Q: What does optB88-vdW give for neutral V$_{S}$ in Ti$_4$SiC$_2$S [P$\bar{6}$m2, No. 187] (32-atom cell)?
A: The density of states within about 0.4 eV of the Fermi level is 0.451 states/eV per atom.

Q: What does DFT (PBEsol) give for ordered Zr$_{0.6}$Ti$_{0.4}$O [C2/m, No. 12]?
A: The formation energy is -2.6 eV per atom.

Q: What does r2SCAN-L give for Pd$_5$Ir$_4$ [I4/mmm, No. 139]?
A: The density of states within about 0.4 eV of the Fermi level is 1.424 states/eV per atom.

Q: What does DFT (PBEsol) give for a neutral Si vacancy in a sheet of SiAsS (36-atom cell)?
A: The ionization energy is 5.3 eV.

Task: estimate the r2SCAN+D3(BJ) result for In substituting for Cr in V2CrS6 [P-1] (1 in 4).
Answer: density of states within about 0.4 eV of the Fermi level 0.267 states/eV per atom, spin polarisation near the Fermi level 69.77 %, net spin moment of the cell 13 μB and largest spin moment on one atom 2.629 μB

Task: estimate the SevenNet-0 (machine-learned potential) result for ordered Mg$_{0.8}$Zn$_{0.2}$Y [P4/mmm, No. 123].
Answer: volume 26 Å³ per atom

Task: estimate the vdW-DF2 result for a sheet of Cu2SnCl6.
Answer: theoretical widest gap near the Fermi level 2.623 eV and theoretical gap between filled and empty levels 0.744 eV

Task: estimate the HSE06 hybrid DFT result for the (010) surface plane of Ca$_2$SrTe$_3$ [Immm, No. 71] (9.6 Å film).
Answer: ionization energy 5.0 eV

Task: estimate the r2SCAN-L result for a neutral S vacancy (next to 3 Zr) in ZrMoS2Te2 [P3m1] (24-atom cell).
Answer: density of states within about 0.4 eV of the Fermi level 0.376 states/eV per atom

Task: estimate the r2SCAN+SOC result for the (0001) surface plane of rhodium (Rh) [R$\bar{3}$m, No. 166] (6.5 Å film).
Answer: work function 5.0 eV
In experiments on Rh (Fm-3m), the work function is 4.98 eV (thermionic).

Q: What does r2SCAN meta-GGA give for neutral Ta$_{Ti}$ in ordered TiTa$_{2.5}$Nb$_{0.5}$ [I4/mmm, No. 139] (32-atom cell)?
A: The mean outward shift of the defect site's first shell of neighbours is -0.005 Å and the largest shift of a host atom is 0.028 Å.

Task: estimate the PET-OMat-S (machine-learned potential) result for Al$_{Sn}$ (site 2 of 2) in ordered Hg$_{0.5}$Zn$_{0.5}$SnSb$_2$ [I$\bar{4}$, No. 82] (1 in 8).
Answer: substitution energy -0.1 eV

Q: What does DFT (PBEsol) give for Pb$_{Pd}$ (next to 10 Pd and 4 Te) in Pd$_{13}$Te$_3$ [Fd$\bar{3}$m, No. 227] (1 in 26)?
A: The density of states within about 0.4 eV of the Fermi level is 0.613 states/eV per atom.

Q: What does r2SCAN meta-GGA give for MnAg$_2$GeS$_4$ [I$\bar{4}$, No. 82]?
A: The lattice constant a is 5.735 Å and the lattice constant c is 10.73 Å.

Q: What does WC give for LuLaO2 [R-3m] (remark: doubtful: it includes the strain energy of another functional's geometry)?
A: The formation energy is -3.1 eV per atom.

Task: estimate the MS1 result for Si$_{Sb}$ in Pt$_2$PdSb$_2$ [R$\bar{3}$m, No. 166] (1 in 14).
Answer: density of states within about 0.4 eV of the Fermi level 0.374 states/eV per atom